{"compound": "monoclinic ZrO2", "space_group": "P21/c", "system": "interstitial W", "method": "r2SCAN", "remark": "the spin is unsure; a lower state may be missing", "unpaired-electron count n_unp at a net charge of +6": 0.0, "unpaired-electron count n_unp at a net charge of +5": 1, "unpaired-electron count n_unp at a net charge of +4": 0.0, "unpaired-electron count n_unp at a net charge of +3": 1, "unpaired-electron count n_unp at a net charge of +2": 0.0, "unpaired-electron count n_unp at a net charge of +1": 1}
{"compound": "monoclinic HfO2", "space_group": "P21/c", "system": "interstitial Mn", "method": "r2SCAN", "remark": "a lower state may be missing", "unpaired-electron count n_unp at a net charge of +4": 3, "unpaired-electron count n_unp at a net charge of +3": 4, "unpaired-electron count n_unp at a net charge of +2": 3, "unpaired-electron count n_unp at a net charge of 0": 3, "unpaired-electron count n_unp at a net charge of -1": 2, "unpaired-electron count n_unp at a net charge of -2": 1}
{"compound": "B₄C (boron carbide)", "space_group": "Cm, No. 8", "system": "Ta interstitial defect (Taᵢ)", "method": "r2SCAN", "remark": "the spin is unsure; a lower state may be missing", "unpaired-electron count n_unp at a net charge of +3": 0.0, "unpaired-electron count n_unp at a net charge of +1": 0.0, "unpaired-electron count n_unp at a net charge of 0": 1, "unpaired-electron count n_unp at a net charge of -1": 0.0, "unpaired-electron count n_unp at a net charge of -3": 0.0, "local magnetic moment on the Ta atom in charge state 0, within its PAW sphere [μ_B]": 0.06}
{"compound": "ZnInGaO₄ (indium gallium zinc oxide)", "space_group": "R3m, No. 160", "system": "Re dopant on a Zn site (Re_Zn)", "method": "r2SCAN", "remark": "the spin is unsure", "unpaired-electron count n_unp at a net charge of +5": 0.0, "unpaired-electron count n_unp at a net charge of +4": 1, "unpaired-electron count n_unp at a net charge of +3": 2, "unpaired-electron count n_unp at a net charge of +2": 1, "local magnetic moment on the Re atom in charge state +4, within its PAW sphere [μ_B]": 0.73, "local magnetic moment on the Re atom in charge state +3, within its PAW sphere [μ_B]": 1.54}
{"compound": "B-Ta2O5", "space_group": "C2/c", "system": "interstitial N", "method": "r2SCAN", "remark": "the spin is unsure; a lower state may be missing", "unpaired-electron count n_unp at a net charge of +3": 0.0, "unpaired-electron count n_unp at a net charge of +1": 0.0, "unpaired-electron count n_unp at a net charge of 0": 1, "unpaired-electron count n_unp at a net charge of -1": 0.0, "unpaired-electron count n_unp at a net charge of -3": 0.0}
{"compound": "3C-gallium phosphide", "system": "Ni interstitial defect (Niᵢ)", "method": "r2SCAN", "remark": "a lower state may be missing", "unpaired-electron count n_unp at a net charge of +1": 1, "unpaired-electron count n_unp at a net charge of 0": 0.0, "local magnetic moment on the Ni atom in charge state +1, within its PAW sphere [μ_B]": 0.46}
{"compound": "2H-MoS2", "space_group": "P63/mmc", "system": "Na on Mo's site", "method": "r²SCAN+rVV10", "remark": "the spin is unsure; a lower state may be missing", "unpaired-electron count n_unp at a net charge of -3": 0.0}
{"compound": "ordered Hf₀.₅Zr₀.₅O₂", "space_group": "P2₁, No. 4", "system": "Cu dopant on a Zr site (Cu_Zr), ordered alloy", "method": "r2SCAN", "remark": "the spin is unsure", "unpaired-electron count n_unp at a net charge of +3": 0.0, "unpaired-electron count n_unp at a net charge of +2": 1, "unpaired-electron count n_unp at a net charge of +1": 2, "unpaired-electron count n_unp at a net charge of -1": 2, "unpaired-electron count n_unp at a net charge of -2": 1, "unpaired-electron count n_unp at a net charge of -3": 0.0}
{"compound": "alpha-Ga2O3", "space_group": "R-3c", "system": "Nb on Ga's site", "method": "r2SCAN", "remark": "the spin is unsure", "unpaired-electron count n_unp at a net charge of +2": 0.0, "unpaired-electron count n_unp at a net charge of +1": 1}
{"compound": "zinc-blende gallium arsenide", "space_group": "F4̄3m, No. 216", "system": "Na dopant on a Ga site (Na_Ga)", "method": "r2SCAN", "unpaired-electron count n_unp at a net charge of -1": 1, "unpaired-electron count n_unp at a net charge of -2": 0.0}
{"compound": "quartz-type germanium dioxide", "system": "Al dopant on a Ge site (Al_Ge)", "method": "r2SCAN", "remark": "the spin is unsure", "unpaired-electron count n_unp at a net charge of +3": 2, "unpaired-electron count n_unp at a net charge of 0": 1, "unpaired-electron count n_unp at a net charge of -1": 0.0}
{"compound": "2H-tungsten diselenide", "system": "Pb dopant on a W site (Pb_W)", "method": "r²SCAN+rVV10", "remark": "the spin is unsure", "unpaired-electron count n_unp at a net charge of +1": 1, "unpaired-electron count n_unp at a net charge of -1": 1, "unpaired-electron count n_unp at a net charge of -2": 0.0, "local magnetic moment on the Pb atom in charge state +1, within its PAW sphere [μ_B]": 0.01, "local magnetic moment on the Pb atom in charge state -1, within its PAW sphere [μ_B]": 0.01}